Ge3Sn [P21/m] by DFT-PBEsol → closest contact distance among atoms other than hydrogen 2.479 angstrom
Ge1 Si2 [C2/m] by DFT-PBE → closest contact distance among atoms other than hydrogen 2.357 angstrom
ordered Si$_{0.5}$Ge$_{0.5}$ [C2/c] by DFT (r2SCAN) → closest contact distance among atoms other than hydrogen 2.316 angstrom
SiSn [Cm] by DFT-PBEsol → closest contact distance among atoms other than hydrogen 2.346 angstrom